Neutral interstitial Li in trigonal RbIrPoO6 (No. 149) (27-atom host supercell, chemical potentials taken from the elemental phases) was studied in LDA (remark: doubtful: it includes the strain energy of another functional's geometry), where its formation energy equals -2.45 eV.
Within r2SCAN, a film, in (100) orientation, of Fe2Pd3Ni (approximately 12 Å in thickness, {112}-oriented in the parent tetragonal frame, ruthenium in place of the outermost iron) is found to have a net magnetic moment of 1.35 μB per atom.